Formula; Space group; Functional; Result
RbCuHfSe3; P2_1/m; derived from AMSET without the carriers' screening of phonons (r²SCAN's bands fitted to HSE06's, with spin-orbit coupling), and from the phonons' Boltzmann equation (r²SCAN); peak n-type ZT at 600 K with the lattice thermal conductivity scaled from 300 K 0.337
CNI; R3m; HSE06+D3; "calculated smallest direct gap 5.72 eV; crystal density 3.37 g cm⁻³; energy above the convex hull of competing phases 631 meV/atom"